Simulation summary

Formula	Case	Functional	Remark	Result
protolytic ligand substitution of Rh(CH2CHCH2)(CO)2(g) with CH3C(O)OH(g) that produces Rh(CH3C(O)O)(CO)2(g) and releases CH3CHCH2(g)	-	ωB97X-D3(BJ)	-	reaction entropy ΔS_r (298 K, 1 bar) 0.5 J/(mol K); ZPE contribution to the enthalpy of reaction -1.8 kJ/mol
gas-phase conversion of In(OH)2Cl to In(OH)3 via protonolysis by H2O with release of HCl	-	ωB97X-D3(BJ)	-	reaction entropy ΔS_r (298 K, 1 bar) -7.8 J/(mol K); ZPE contribution to the enthalpy of reaction -6.9 kJ/mol
gas-phase reaction Al(Me-amd)3 + H2O → Al(OH)(Me-amd)2 + HMe-amd	Me-amd: N,N'-dimethylacetamidinato	PBE0-D3(BJ)	not checked against measurements	ΔrS(298 K, 1 bar) 53 J/(mol K)
gas-phase Cu(Me-amd) + OH -> Cu(CH3NC(CH2)NCH3) + H2O	Me-amd: N,N'-dimethylacetamidinate	ωB97X-D3(BJ)	-	reaction entropy ΔS_r (298 K, 1 bar) -0.1 J/(mol K); ZPE contribution to the enthalpy of reaction -2.6 kJ/mol